r²SCAN+rVV10 predicts that the etch step *Zn + *SH + HF(g) + H2O(g) → *Zn-F + H2O(g) + H2S(g) (HF turning SH into H2S, with H2O as the proton's relay) on zinc-blende ZnS(110), with one H2S for each top Zn, a third of them split into SH and H (1.22 nm² cell) (remark: the reference surface relaxed to a lower form) has a Zn-F separation at the saddle point (bond formed in the reaction) of 2.16 Å, an O-H separation at the saddle point (bond formed in the reaction) of 1.06 Å, a S-H separation at the saddle point (bond formed in the reaction) of 1.44 Å, a r(F-H) at the TS, bond broken of 1.33 Å, a r(O-H) at the TS, bond broken of 1.52 Å and a r(S-Zn) at the TS, bond broken of 2.40 Å.